monoclinic Si<sub>5</sub>C<sub>3</sub> (Cm), +0.75% shear strain between [001] and [010] by non-SCC DFTB (tight binding) => strain-induced change in total energy 0.571 meV atom⁻¹, shear stress 0.617 GPa
orthorhombic Al<sub>4</sub>NiRhRuCu (Pmm2), +2.25% shear strain between [100] and [010] by PET-MAD-S 1.6 (machine-learned potential) => strain-induced change in total energy 2.593 meV atom⁻¹, shear stress 2.872 GPa
rutile SnO<sub>2</sub> (P4<sub>2</sub>/mnm), -1% biaxial strain in the (110) plane by AM05 => strain-induced change in total energy 4.362 meV atom⁻¹, mean in-plane stress σ<sub>∥</sub> (positive = tensile) -5.467 GPa
delafossite CuInO2 (R-3m), -1.6% biaxial strain in the (11-20) plane by SevenNet-l3i5 (machine-learned potential) => strain-induced change in total energy 5.581 meV atom⁻¹, mean in-plane stress σ<sub>∥</sub> (positive = tensile) -3.973 GPa
monoclinic Ga<sub>3</sub>InO<sub>6</sub> (Cm), +4.5% biaxial strain in the (010) plane by GFN1-xTB (tight binding) => strain-induced change in total energy 31.04 meV atom⁻¹, mean in-plane stress σ<sub>∥</sub> (positive = tensile) 8.608 GPa
monoclinic Ga<sub>3</sub>AlIn<sub>4</sub>P<sub>6</sub>As<sub>2</sub> (Pm), -2.4% biaxial strain in the (001) plane, other dimensions held by SevenNet-l3i5 (machine-learned potential) => strain-induced change in total energy 12.52 meV atom⁻¹, mean in-plane stress σ<sub>∥</sub> (positive = tensile) -3.546 GPa
LaFeO3 (Pnma), +0.75% biaxial strain in the (010) plane by DFT (PBEsol) (remark: doubtful) => strain-induced change in total energy 1.200 meV atom⁻¹
As<sub>2</sub>S<sub>3</sub>, two-dimensional structure, +1% uniaxial strain in its plane, at right angles to a shortest lattice vector by PET-MAD-S 1.6 (machine-learned potential) => strain-induced change in total energy 0.174 meV atom⁻¹, uniaxial membrane stress (negative in compression) 0.102 N/m
tetragonal Hg<sub>5</sub>Se<sub>4</sub>Te (I-4m2), -3% uniaxial strain along [001] by Stillinger-Weber (force field) => strain-induced change in total energy 2.874 meV atom⁻¹, tension-positive uniaxial stress -1.035 GPa
rhombohedral Al<sub>3</sub>Ga<sub>2</sub>PSb<sub>4</sub> (R3m), +2% biaxial strain in the (0001) plane by r2SCAN meta-GGA => strain-induced change in total energy 8.547 meV atom⁻¹, mean in-plane stress σ<sub>∥</sub> (positive = tensile) 2.461 GPa
orthorhombic Ag<sub>2</sub>S (Cmcm), +3% uniaxial strain along [100], other dimensions held by DFT (PBEsol) => strain-induced change in total energy 6.587 meV atom⁻¹, tension-positive uniaxial stress 3.568 GPa
alarsite (AlAsO<sub>4</sub>), +0.8% uniaxial strain along [0001] by DFT (PBE) => strain-induced change in total energy 0.179 meV atom⁻¹, tension-positive uniaxial stress 0.573 GPa